First-principles data

With r²SCAN+rVV10, we obtain for a surface Co atom (bonded to 9 Co, and to Al of the adsorbate; level with the adsorbate-free surface's top heavy atom; one of 3 alike) beside the adsorbed product of the step AlMe* → Al* + Me* (earlier: AlMe3 monomer dissociates at its bond to Me, then the fragment gives Me to the face) on uncovered (0001) face of cobalt (surface coverage 1.19 nm⁻²) (remark: the product may have lower forms) a d_min(Co–Co) of 2.36 Å, a longest Co-Co bond distance of 2.60 Å and a d(Co–Al_ads) of 2.32 Å.